Relaxed structures from a DFT study of interstitial H near the interface of Si3N4 on Si(111)

They can include metastable forms and reference structures, such as a clean host or a free molecule. Learned potentials proposed many of the starting structures, and made any amorphous part.

A periodic cell (H51N166Si344, charge -1), relaxed in HSE06:
561
Lattice="11.5491 13.3358 0 -11.5491 13.3358 0 -0.9832 0.6514 26.3475" pbc="T T T"
Si -4.295 20.006 0.221
Si 1.616 3.402 0.5
Si -4.121 6.508 0.454
Si -0.412 6.689 0.466
Si 1.606 16.733 0.487
Si -0.443 20.014 0.457
Si 3.592 6.917 0.582
Si 3.601 20.264 0.562
Si -5.866 10.212 0.714
Si 1.79 10.184 0.657
Si -0.319 13.658 0.725
Si 11.229 13.666 0.738
Si 5.283 16.94 0.71
Si -6.258 16.978 0.703
Si 1.767 23.521 0.656
Si 5.725 10.201 0.756
Si -8.055 13.54 0.775
Si 3.496 13.533 0.779
Si -2.227 10.244 0.929
Si -2.201 3.392 0.998
Si -2.197 16.759 0.969
Si -2.251 23.576 0.984
Si -4.061 13.536 1.145
Si 1.63 5.698 1.195
Si 7.49 13.523 1.158
Si 1.622 19.037 1.168
Si -0.23 9.006 1.257
Si -0.247 22.334 1.261
Si -4.073 8.858 1.388
Si -7.871 9.109 1.448
Si 3.698 9.105 1.452
Si -9.969 12.408 1.491
Si -6.079 12.414 1.545
Si 1.578 12.403 1.49
Si -6.086 19.145 1.526
Si -2.345 19.068 1.482
Si 5.438 19.107 1.522
Si -2.226 5.672 1.59
Si 7.48 8.869 1.551
Si 5.466 12.407 1.552
Si -8.045 15.744 1.563
Si 3.482 15.733 1.567
Si -4.276 15.835 1.584
Si 7.267 15.818 1.609
Si -0.215 2.429 1.719
Si -0.232 15.764 1.701
Si -2.114 12.435 1.793
Si 9.446 12.438 1.804
Si 1.666 5.706 3.674
Si -0.223 9.027 3.715
Si 1.656 19.043 3.652
Si -0.232 22.362 3.717
Si -4.101 8.993 3.791
Si 3.641 9.069 3.814
Si -2.231 19.086 3.837
Si 3.632 22.402 3.81
Si -2.2 5.726 3.93
Si 7.456 9.062 3.89
Si -9.92 12.411 3.864
Si -6.065 12.426 3.885
Si 1.631 12.412 3.862
Si 5.484 12.431 3.895
Si -7.99 15.748 3.91
Si 3.552 15.744 3.912
Si -4.16 15.781 3.925
Si 7.387 15.77 3.947
Si -6.038 19.11 3.881
Si 5.505 19.098 3.886
Si -0.242 2.402 4.029
Si -0.249 15.743 4.011
Si -2.122 12.408 4.074
Si 9.428 12.417 4.088
Si 1.697 7.922 4.536
Si 1.688 21.255 4.53
Si 3.572 4.644 4.634
Si -2.148 7.964 4.618
Si -7.977 11.286 4.608
Si -4.125 11.263 4.594
Si 3.572 11.287 4.613
Si -0.268 18.001 4.613
Si 3.555 17.976 4.626
Si -2.153 21.298 4.631
Si -0.232 4.648 4.658
Si -6.027 7.97 4.673
Si 5.53 7.98 4.696
Si -0.216 11.224 4.681
Si 7.423 11.305 4.659
Si -9.873 14.611 4.742
Si -6.058 14.645 4.698
Si 1.664 14.614 4.738
Si 5.481 14.644 4.711
Si -2.219 14.661 4.736
Si -4.128 17.99 4.697
Si 7.414 17.977 4.713
Si -0.217 24.56 4.685
Si 9.336 14.662 4.754
Si 1.692 7.922 6.931
Si 1.689 21.256 6.925
Si -0.259 4.623 7.023
Si 3.584 4.615 7.02
Si -6.037 7.967 7.027
Si -2.172 7.952 6.983
Si 5.507 7.969 7.041
Si -7.961 11.287 6.952
Si -4.139 11.29 6.968
Si -0.236 11.282 7.021
Si 3.588 11.289 6.957
Si 7.41 11.317 7.014
Si -6.038 14.639 7.05
Si -4.107 17.968 7.042
Si -0.269 17.964 6.99
Si 3.58 17.952 7.015
Si -2.166 21.282 6.989
Si -0.237 24.618 7.024
Si -4.112 4.629 7.056
Si -9.874 14.621 7.087
Si -2.214 14.634 7.085
Si 1.673 14.623 7.083
Si 5.508 14.64 7.062
Si 9.336 14.637 7.102
Si -2.198 10.187 7.708
Si 1.688 10.156 7.719
Si -2.199 23.522 7.714
Si 1.688 23.489 7.714
Si -0.235 6.841 7.761
Si 3.6 6.821 7.811
Si -4.114 6.854 7.791
Si -6.052 10.198 7.795
Si 5.495 10.202 7.808
Si -11.812 13.525 7.842
Si -7.939 13.483 7.793
Si -0.265 13.526 7.836
Si 3.605 13.485 7.798
Si 1.642 16.865 7.836
Si -4.113 20.189 7.792
Si -0.233 20.171 7.763
Si 3.601 20.158 7.8
Si -2.192 3.515 7.87
Si 1.653 3.524 7.851
Si -4.143 13.502 7.858
Si 7.404 13.519 7.891
Si -6.017 16.863 7.853
Si -2.192 16.85 7.856
Si 5.524 16.864 7.861
Si -2.202 10.187 10.031
Si 1.685 10.186 10.042
Si -2.201 23.522 10.035
Si 1.686 23.52 10.037
Si -4.136 6.836 10.14
Si -0.236 6.826 10.108
Si -7.922 13.472 10.126
Si 3.625 13.473 10.132
Si -4.136 20.171 10.14
Si -0.232 20.157 10.108
Si -2.207 3.486 10.247
Si 1.641 3.526 10.228
Si 3.62 6.791 10.177
Si -6.056 10.195 10.158
Si 5.49 10.197 10.169
Si -11.807 13.559 10.213
Si -0.258 13.559 10.207
Si -2.205 16.82 10.235
Si -5.983 16.855 10.241
Si 1.638 16.864 10.218
Si 5.562 16.856 10.248
Si 3.622 20.128 10.169
Si -4.151 13.491 10.252
Si 7.396 13.501 10.277
Si -0.256 9.085 10.715
Si -0.254 22.418 10.713
Si -7.992 9.032 10.834
Si 3.555 9.031 10.841
Si -4.105 9.072 10.835
Si -7.939 15.703 10.83
Si 3.605 15.705 10.833
Si -4.106 22.407 10.837
Si -2.195 5.747 10.874
Si -9.857 12.4 10.872
Si -2.177 12.375 10.879
Si 1.69 12.402 10.876
Si 9.371 12.374 10.884
Si -2.194 19.08 10.869
Si 1.679 5.761 11.016
Si 1.682 19.096 11.013
Si -0.281 2.448 11.124
Si -6.078 12.37 11.106
Si 5.469 12.372 11.117
Si -0.28 15.785 11.118
Si -6 19.066 11.109
Si 5.547 19.069 11.108
Si -4.104 15.691 11.156
Si 7.442 15.698 11.174
Si -0.287 9.085 13.003
Si -0.286 22.42 13
Si -7.945 15.696 13.127
Si 3.603 15.696 13.132
Si 3.469 22.386 13.147
Si -2.199 5.806 13.194
Si 3.467 9.049 13.153
Si -4.157 9.085 13.153
Si -2.172 12.347 13.201
Si 9.375 12.348 13.206
Si -9.883 12.454 13.209
Si 1.666 12.457 13.213
Si -2.196 19.14 13.188
Si -4.157 22.42 13.155
Si 1.769 5.808 13.404
Si 1.771 19.143 13.402
Si -6.154 12.326 13.543
Si -0.301 2.571 13.561
Si 5.394 12.326 13.552
Si -4.08 15.643 13.634
Si 7.466 15.647 13.647
Si -0.299 15.908 13.558
Si -5.953 19.074 13.556
Si 5.594 19.076 13.555
Si -2.19 8.048 13.877
Si -0.202 11.258 13.889
Si -2.188 21.382 13.872
Si -0.204 24.593 13.887
Si -6.12 8.097 13.997
Si 5.43 8.096 14
Si -4.104 11.254 14.008
Si 7.444 11.252 14.014
Si -9.88 14.705 14.026
Si 1.669 14.707 14.033
Si 1.52 8.067 14.075
Si -7.904 17.821 14.088
Si 3.644 17.821 14.093
Si 1.522 21.403 14.071
Si -0.259 5.037 14.21
Si -8.163 11.125 14.17
Si 3.385 11.124 14.175
Si -0.257 18.373 14.206
Si -3.915 4.656 14.344
Si -2.016 14.399 14.295
Si 9.53 14.4 14.301
Si -6.227 14.557 14.333
Si 5.32 14.556 14.342
Si -3.909 17.986 14.337
H -3.924 11.059 15.478
H 7.627 11.058 15.483
N -1.878 8.22 15.594
N -6.165 8.711 15.615
N 5.384 8.711 15.618
N 0.146 11.225 15.626
N -1.873 21.554 15.589
N 0.146 24.562 15.624
N -9.582 14.781 15.731
N 1.965 14.788 15.739
N -8.011 17.213 15.689
N 3.54 17.215 15.695
N -0.552 5.871 15.822
N 1.027 8.433 15.794
N -8.55 10.456 15.81
N 2.997 10.454 15.814
H -4.434 15.452 15.794
H 7.107 15.466 15.805
N -0.546 19.207 15.818
N 1.032 21.771 15.789
N -1.708 13.577 15.853
N 9.84 13.581 15.86
N -3.453 4.796 16.036
H -2.186 9.112 15.968
N -3.44 18.116 16.028
H -2.182 22.445 15.963
N -6.758 14.573 16.062
N 4.789 14.572 16.072
H -5.404 8.38 16.202
H 6.148 8.384 16.204
Si -0.431 7.616 16.312
Si 1.324 10.107 16.321
Si -8.198 15.576 16.303
Si 3.352 15.578 16.312
Si -0.426 20.951 16.307
Si 1.326 23.445 16.316
H -10.013 14.119 16.379
H 1.536 14.123 16.385
Si -1.833 5.006 16.647
Si -7.249 9.575 16.626
Si 4.3 9.575 16.629
Si -1.823 18.336 16.647
H -0.294 3.184 16.683
Si -0.587 12.394 16.663
H -0.268 16.526 16.685
Si -0.588 25.731 16.663
N -4.367 15.554 16.804
N 7.17 15.57 16.815
N -1.267 3.39 16.867
N -1.242 16.725 16.872
Si -2.789 13.361 17.195
Si 8.762 13.361 17.204
N -4.508 13.002 17.27
N 7.042 13.007 17.275
Si -4.421 17.25 17.254
Si 7.114 17.264 17.264
Si -7.506 17.717 17.279
Si 4.039 17.724 17.284
Si -5.599 14.479 17.374
Si 5.949 14.482 17.384
H 3.24 7.623 17.51
H -3.361 7.885 17.54
N -5.898 17.916 17.493
N 5.643 17.939 17.507
H 3.24 20.959 17.512
H -3.353 21.228 17.529
H -8.033 12.416 17.574
H 3.518 12.414 17.58
H 2.022 5.436 17.659
N -6.33 10.568 17.68
N 5.22 10.568 17.683
N -1.886 11.902 17.66
N 0.647 13.049 17.735
N -10.901 13.053 17.73
H 2.012 18.764 17.676
N -1.882 25.243 17.667
N 3.664 8.502 17.79
N 3.668 21.838 17.789
N -8.285 16.202 17.885
N 3.271 16.207 17.894
N 2.958 5.523 18.034
N -0.707 8.156 18.043
N 0.991 10.398 18.021
Si -4.935 11.498 18.043
Si 6.614 11.5 18.044
N 2.952 18.863 18.039
N -0.701 21.493 18.036
N 0.994 23.737 18.016
N -1.979 5.813 18.162
H -11.249 13.879 18.209
H 0.301 13.875 18.214
N -1.976 19.15 18.156
Si -1.902 2.709 18.296
Si -1.879 16.036 18.295
Si -2.272 7.439 18.4
N -2.154 14.364 18.432
N 9.387 14.371 18.441
Si -2.267 20.777 18.391
N -3.698 10.353 18.529
N 7.853 10.357 18.528
N 3.22 12.148 18.511
N -8.33 12.151 18.506
N -3.371 3.609 18.646
N -3.352 16.935 18.632
Si -9.995 11.933 18.709
Si 1.556 11.93 18.713
H -1.515 5.365 18.942
Si 0.089 9.336 19.04
N -6.414 14.76 19.009
N 5.138 14.76 19.022
H -1.545 18.696 18.952
Si 0.092 22.673 19.033
Si -2.306 11.209 19.135
Si -2.305 24.546 19.14
H 0.143 3.516 19.171
Si 4.453 11.149 19.184
Si -7.097 11.152 19.177
H 0.158 16.835 19.183
Si -7.105 8.38 19.299
Si 4.442 8.377 19.299
N -0.598 2.885 19.442
N -5.414 8.108 19.375
Si -7.782 15.886 19.446
N -0.575 16.192 19.448
N -5.416 21.44 19.363
N -5.662 12.058 19.485
N 5.888 12.059 19.486
H -4.215 14.409 19.532
H 7.332 14.411 19.547
Si 3.775 15.887 19.456
Si 3.088 5.571 19.745
Si -4.2 9.248 19.68
Si 3.092 18.911 19.749
Si -4.201 22.581 19.673
Si -2.858 13.994 19.937
Si 8.689 13.995 19.95
H -9.908 15.078 19.926
H 1.652 15.076 19.93
N -3.07 7.776 19.997
N -1.203 10.153 20.003
N -3.067 21.111 19.984
N -1.198 23.487 19.999
N 3.711 7.121 20.147
N 3.717 20.461 20.148
Si -3.757 4.167 20.181
Si -5.964 13.577 20.166
Si 5.587 13.572 20.179
Si -3.735 17.498 20.166
N -4.935 5.409 20.301
N -7.42 9.811 20.263
N 4.125 9.805 20.266
N -2.958 12.32 20.307
N 8.594 12.319 20.317
N -7.471 17.487 20.255
N 4.074 17.493 20.274
N -4.921 18.735 20.275
N 1.19 22.333 20.346
N 1.185 8.992 20.353
N -10.04 11.962 20.441
N 1.514 11.956 20.446
N 1.534 6.098 20.533
Si -4.715 7.01 20.478
N -9.102 15.317 20.495
N 2.461 15.304 20.5
N 1.543 19.438 20.533
Si -4.71 20.337 20.46
Si 2.208 7.68 20.833
H -2.466 7.882 20.818
Si 2.21 21.022 20.827
H -2.468 21.217 20.808
N -2.266 4.514 20.939
N -2.233 17.844 20.91
Si -1.176 3.15 21.015
Si -1.16 16.466 21.023
N -4.344 9.93 21.214
N 7.207 9.921 21.208
N -2.371 15.132 21.151
N 9.172 15.144 21.16
N -4.757 16.558 21.213
N 6.773 16.563 21.234
Si -6.026 17.732 21.204
Si 5.512 17.743 21.231
N 4.383 12.938 21.274
N -7.177 12.961 21.261
Si 1.363 10.476 21.373
Si 1.367 23.816 21.37
Si -8.78 12.513 21.616
Si 2.777 12.499 21.624
N -4.972 13.979 21.558
N 6.579 13.976 21.573
Si -3.811 11.545 21.707
Si 7.744 11.528 21.716
N 0.328 3.913 21.786
Si -1.338 10.102 21.782
N 0.368 17.237 21.785
Si -1.326 23.423 21.777
Si 0.658 5.572 21.897
Si 0.691 18.897 21.905
Si -7.778 9.648 22.03
Si 3.769 9.636 22.038
Si -3.928 15.284 21.966
Si 7.614 15.288 21.978
N -5.015 7.352 22.148
N -5.01 20.671 22.127
Si -9.465 15.299 22.211
Si 2.096 15.288 22.213
N -8.802 10.937 22.33
N 2.741 10.923 22.338
N 2.721 8.251 22.381
N 2.727 21.602 22.372
Si -2.117 5.035 22.526
N -0.846 6.211 22.514
Si -4.943 8.975 22.546
N 0.146 10.435 22.516
Si -2.088 18.358 22.5
N -0.811 19.525 22.52
Si -4.945 22.292 22.536
N 0.155 23.764 22.516
N -2.43 11.169 22.595
Si -6.058 13.14 22.567
Si 5.503 13.118 22.581
N -2.419 24.484 22.592
N -1.921 22.016 22.739
N -1.944 8.701 22.754
N -9.118 13.679 22.768
N 2.446 13.669 22.773
N -6.347 18.296 22.84
N 5.197 18.315 22.876
N -5.021 11.888 22.997
N 6.543 11.871 23.015
H 2.581 5.464 23.129
N -6.468 9.55 23.061
N 5.088 9.548 23.051
H 2.638 18.838 23.099
N 0.624 15.244 23.19
N -10.936 15.268 23.196
N -8.208 16.029 23.249
N -3.487 5.508 23.325
N 1.665 5.878 23.283
N 3.351 16.02 23.256
N -3.459 18.819 23.279
N 1.713 19.222 23.279
N -1.593 3.613 23.404
Si -5.084 6.109 23.393
N -1.58 16.906 23.354
Si -5.065 19.407 23.359
Si 0.107 3.535 23.495
Si 0.118 16.846 23.482
Si -1.072 7.477 23.649
Si -1.058 20.795 23.647
N -3.725 15.221 23.661
N 7.819 15.239 23.674
Si 1.961 7.535 23.783
Si -2.645 9.927 23.787
Si 1.978 20.882 23.772
Si -2.637 23.232 23.775
N -6.579 13.911 24.007
N 4.979 13.898 24.018
Si -8.245 14.418 24.029
Si 3.315 14.404 24.035
Si -7.139 17.189 23.995
Si 4.407 17.181 24.011
N 0.415 8.209 24.128
N -4.262 9.538 24.077
Si 5.959 10.622 24.084
Si -5.605 10.656 24.067
N 0.429 21.537 24.129
N -4.248 22.843 24.059
Si 0.186 9.943 24.176
Si 0.184 23.271 24.177
Si -2.416 2.671 24.592
Si -5.181 14.864 24.557
Si 6.368 14.856 24.569
Si -2.403 15.988 24.57
N -1.382 10.169 24.906
Si 0.604 15.042 24.9
Si -10.952 15.061 24.905
N -5.931 16.323 24.866
N 5.611 16.314 24.887
N -1.386 23.478 24.904
Si -3.19 5.703 25.007
H 3.893 7.893 25.026
H -9.542 11.198 24.967
H 2.032 11.166 24.97
Si -3.19 19.008 24.975
H 3.9 21.328 24.969
N -1.867 6.876 25.13
N -4.813 19.677 25.097
N -1.864 20.195 25.111
N 0.636 3.5 25.168
N -4.811 6.452 25.154
N 2.923 7.624 25.187
H -6.594 12.255 25.217
N 0.636 16.823 25.155
H -5.256 17.005 25.207
H 6.294 16.986 25.23
N 2.964 20.994 25.17
N 1.129 10.825 25.268
H -1.417 11.095 25.311
H 5.008 12.229 25.252
N -1.177 14.793 25.342
H -8.163 18.912 25.306
H 3.377 18.897 25.32
N 1.118 24.163 25.269
H -1.441 24.396 25.326
N -1.188 1.481 25.357
N 5.11 11.227 25.411
N -6.483 11.253 25.378
N -9.38 14.338 25.385
N 2.177 14.33 25.388
N -7.664 18.032 25.38
N 3.888 18.026 25.395
N -3.002 4.039 25.598
H -3.892 13.312 25.609
H 7.664 13.313 25.624
N -2.964 17.347 25.57
H 5.448 8.277 25.715
H -3.404 11.275 25.837
H 8.109 11.229 25.882
N -4.48 14.095 25.862
N 7.081 14.101 25.875
